scrutinyite (PbO2), uniaxial strain ∥ [001]: +1.6%, transverse dimensions constant | PET-OMAD-S (machine-learned potential) | strain energy: 1.855 meV per atom | longitudinal stress in uniaxial tension (+) or compression (−): 2.654 GPa
Cs2NaScCl6 double perovskite in No. 225, +2% (001) biaxial strain, out-of-plane dimension fixed | r2SCAN | strain energy: 3.756 meV per atom | half-trace of the in-plane stress tensor (compression negative): 0.968 GPa
ZnV2Se4 in No. 12, under biaxial strain of +1.5% in the (001) plane | PET-OMAD-S (machine-learned potential) | strain energy: 3.439 meV per atom | half-trace of the in-plane stress tensor (compression negative): 2.015 GPa
In6WO12 in R-3, +1.5% biaxial strain in the (11-20) plane | PET-MAD-S 1.6 (machine-learned potential) | strain energy: 4.444 meV per atom | half-trace of the in-plane stress tensor (compression negative): 3.758 GPa
CdHgZn2Te4 in No. 6, under biaxial strain of +2.4% in the (001) plane | PET-OMat-S (machine-learned potential) | strain energy: 7.778 meV per atom | half-trace of the in-plane stress tensor (compression negative): 1.531 GPa
VPd3 in No. 194, +1.5% (0001) biaxial strain, out-of-plane dimension fixed | PBEsol | strain energy: 9.158 meV per atom | half-trace of the in-plane stress tensor (compression negative): 6.746 GPa
FeCoPt5 in No. 160, uniaxially strained by +0.5% along [0001] | EAM (force field) | strain energy: 0.245 meV per atom | longitudinal stress in uniaxial tension (+) or compression (−): 1.123 GPa
C6H3Cl3 in No. 15, under biaxial strain of -2.4% in the (001) plane | PET-OMat-S+D3(BJ) (machine-learned potential) | strain energy: 0.950 meV per atom | half-trace of the in-plane stress tensor (compression negative): -0.397 GPa
Ti3Nb3Ge4 in No. 38, under biaxial strain of +2% in the (001) plane | SevenNet-l3i5 (machine-learned potential) | strain energy: 9.204 meV per atom | half-trace of the in-plane stress tensor (compression negative): 4.333 GPa
TiPt2Al in No. 123, under biaxial strain of -3% in the (001) plane | PET-MAD-S 1.6 (machine-learned potential) | strain energy: 25.54 meV per atom | half-trace of the in-plane stress tensor (compression negative): -9.514 GPa
Cu3AuS2 in No. 155, uniaxially strained by +4.5% along [0001] | SevenNet-l3i5 (machine-learned potential) | strain energy: 3.282 meV per atom | longitudinal stress in uniaxial tension (+) or compression (−): 1.010 GPa
rhombohedral perovskite LaGaO3, applied [0001]–[1-100] shear of +1.8% | PET-MAD-S 1.6 (machine-learned potential) | strain energy: 0.786 meV per atom | shearing stress: 1.214 GPa
alpha-Bi2SeO5, under biaxial strain of +3% in the (010) plane | rVV10 | strain energy: 8.897 meV per atom | half-trace of the in-plane stress tensor (compression negative): 2.728 GPa
Y2Ni4AlSi3 in No. 115, +1.6% (001) biaxial strain, out-of-plane dimension fixed | BEEF-vdW | strain energy: 6.442 meV per atom | half-trace of the in-plane stress tensor (compression negative): 4.204 GPa
In7GaSb8 in No. 115, uniaxially strained by +0.8% along [110] | LDA | strain energy: 0.240 meV per atom | longitudinal stress in uniaxial tension (+) or compression (−): 0.311 GPa
Ag2CuAl5 in No. 65, under biaxial strain of -0.75% in the (010) plane | EAM (force field) | strain energy: 0.662 meV per atom | half-trace of the in-plane stress tensor (compression negative): -0.883 GPa
Ti6CoPt in No. 139, under biaxial strain of -1% in the (001) plane | PBEsol | strain energy: 1.845 meV per atom | half-trace of the in-plane stress tensor (compression negative): -1.961 GPa
HgZn3SSe3 in No. 8, under biaxial strain of -1.2% in the (001) plane | Stillinger-Weber (force field) | strain energy: 2.105 meV per atom | half-trace of the in-plane stress tensor (compression negative): -1.222 GPa
Au in No. 225, under biaxial strain of -0.75% in the (111) plane | rSCAN (remark: doubtful) | strain energy: 0.328 meV per atom
Sc3RuIr2Al3 in P-62m, -1.2% uniaxial strain along [0001] | PBEsol | strain energy: 0.841 meV per atom | longitudinal stress in uniaxial tension (+) or compression (−): -1.417 GPa
Sn4S3Te in No. 38, under biaxial strain of +0.8% in the (100) plane | AM05 | strain energy: 0.994 meV per atom | half-trace of the in-plane stress tensor (compression negative): 0.712 GPa
kesterite-type Cu2ZnGeTe4, uniaxially strained by +1.5% along [001] | PBEsol+D3(BJ)+U | strain energy: 0.758 meV per atom | longitudinal stress in uniaxial tension (+) or compression (−): 0.657 GPa
HRhS2 in No. 31, under biaxial strain of +0.8% in the (010) plane | r2SCAN+D3(BJ) | strain energy: 1.114 meV per atom | half-trace of the in-plane stress tensor (compression negative): 1.470 GPa
Rb2FeF5 in No. 123, uniaxially strained by -1.5% along [001] | PBEsol | strain energy: 1.260 meV per atom | longitudinal stress in uniaxial tension (+) or compression (−): -1.411 GPa
GaAl6NAs6 in Cm, +1.2% uniaxial strain along [100] | PBEsol | strain energy: 0.644 meV per atom | longitudinal stress in uniaxial tension (+) or compression (−): 0.857 GPa
V3Ta5 in No. 123, under biaxial strain of +1% in the (001) plane | r2SCAN (remark: doubtful) | strain energy: 2.778 meV per atom
MnCoNi14 in No. 38, uniaxial strain ∥ [010]: -3.6%, transverse dimensions constant | PET-OMat-S (machine-learned potential) | strain energy: 15.78 meV per atom | longitudinal stress in uniaxial tension (+) or compression (−): -13.42 GPa
MnNi6Ga in No. 123, uniaxial strain ∥ [001]: -2.4%, transverse dimensions constant | SevenNet-0 (machine-learned potential) | strain energy: 3.998 meV per atom | longitudinal stress in uniaxial tension (+) or compression (−): -4.935 GPa
InF3 in R-3c, +0.75% biaxial strain in the (0001) plane | PBEsol | strain energy: -0.265 meV per atom | half-trace of the in-plane stress tensor (compression negative): 0.117 GPa
KNiO6I in No. 149, uniaxially strained by +2.4% along [0001] | LDA | strain energy: 1.175 meV per atom | longitudinal stress in uniaxial tension (+) or compression (−): 1.268 GPa
anatase TiO2 in No. 141, applied [001]–[100] shear of +2.25% | Buckingham (force field) | strain energy: 0.455 meV per atom | shearing stress: 0.576 GPa
Hf3TiN2 in No. 38, under biaxial strain of +1% in the (001) plane | PET-OMAD-S (machine-learned potential) | strain energy: 3.033 meV per atom | half-trace of the in-plane stress tensor (compression negative): 3.573 GPa